r2SCAN gives Zn5SeS4 (P3m1) (at a temperature of 300 K) a lattice thermal conductivity within one 100 nm grain (a) of 7.7 W/(m K), a lattice thermal conductivity within one 100 nm grain (b) of 7.7 W/(m K) and a lattice thermal conductivity within one 100 nm grain (c) of 3.8 W/(m K). r2SCAN predicts that HfZrO4 (P21) has a largest Pockels coefficient of 7.80 pm/V, a largest n3r of 81.3 pm/V and a largest n3r over the permittivity along the field of 3.30 pm/V. HSE06 with spin–orbit coupling predicts that conduction electrons in pyrite-type palladium diarsenide has a Seebeck coefficient at 300 K (doping 1e+18 per cm³) of 14 μV/K, a Seebeck coefficient at 300 K (doping 1e+19 per cm³) of 14 μV/K, a Seebeck coefficient at 300 K (doping 1e+20 per cm³) of 10 μV/K and a Seebeck coefficient at 300 K (doping 1e+21 per cm³) of -30 μV/K. r2SCAN predicts that τ-Co20Al3B6 has a rms displacement along one axis at 298 K (Co) of 0.064 Å, a rms displacement along one axis at 298 K (Al) of 0.081 Å and a rms displacement along one axis at 298 K (B) of 0.073 Å. r2SCAN predicts that CaZn5 (P6/mmm) has a highest mode slope of 5.9 cm-1/GPa, a highest mode Gruneisen parameter of 1.81, a least Gruneisen parameter of modes from 50 cm-1 of 0.5 and a bulk modulus of 73 GPa. HSE06 with spin–orbit coupling gives holes in SrAu2GeSe4 (I222) a Seebeck coefficient at 300 K (doping 1e+18 per cm³) of 420 μV/K, a Seebeck coefficient at 300 K (doping 1e+19 per cm³) of 226 μV/K and a Seebeck coefficient at 300 K (doping 1e+20 per cm³) of 71 μV/K. r2SCAN predicts that TiTe2 (titanium ditelluride) (R-3m) has a plasma energy (a) of 3.0 eV and a plasma energy (c) of 0.60 eV. r2SCAN predicts that RbBa2BiO5 (Immm) has a mean on site force constant (Rb) of 24 N/m, a mean on site force constant (Ba) of 115 N/m, a mean on site force constant (Bi) of 429 N/m and a mean on site force constant (O) of 120 N/m.